Pd₅AgSi in P4/mmm; DFT-PBEsol; mean atomic volume: 15.0 Å³ per atom
Ta₂RuAlN₂ in P4/nmm; HSE03; computed electronic band gap: 0.00 eV
Al3AsSb2 in P3m1, at 1 GPa; DFT-HSE06; computed direct gap E_g,dir: 1.155 eV
ScInGaN₃ in P3m1, ε_[0001] = +1.5%, uniaxial; DFT-PBEsol; computed electronic band gap: 1.47 eV
MoP₂ in C2/m, pressure: 3 GPa; DFT-r2SCAN; lowest Γ-point phonon frequency excluding acoustic modes (imaginary reported as negative): 189.8 1/cm
CdNSe₂S in P1̄; HSE06+D3(BJ); mean atomic volume: 19.1 Å³ per atom
Mn3Si in Pm-3n; DFT-r2SCAN (remark: doubtful: the run may have ended in a false, metastable or unconverged electronic or spin state); bulk modulus K: 290 GPa
anti-CdI2-type Ti2O in P-3m1; BEEF-vdW; density of states within about 0.2 eV of the Fermi energy: 0.359 states/eV per atom; average electron speed at the Fermi level: 3.774 10⁵ m/s